Calculated properties

Tl$_2$PrNdS$_4$ (thallium praseodymium neodymium sulfide) (space group P2/m) / r2SCAN+rVV10 / occupied S 3p band center relative to the valence band maximum -2.38 eV